Simulation summary

β-Si<sub>3</sub>N<sub>4</sub>, interstitial C, in the q = -2 charge state by r²SCAN -> distance from C to N (the nearest N) 1.50 Å, stretching force constant between C and N (the nearest N) 16.4 eV/Å², distance from C to Si (the nearest Si) 1.79 Å, stretching force constant between C and Si (the nearest Si) 17.9 eV/Å², distance from C to Si (the 2nd nearest Si) 1.81 Å, stretching force constant between C and Si (the 2nd nearest Si) 17.9 eV/Å²